Simulation summary

Formula; Functional; Remark; (0/-) level relative to the valence band maximum [eV]; Absolute (0/-1) transition level (vacuum level = 0) [eV]
Sb on B's site in free-standing monolayer h-BN; r2SCAN+rVV10; such values missed their lab check; 4.95; -1.09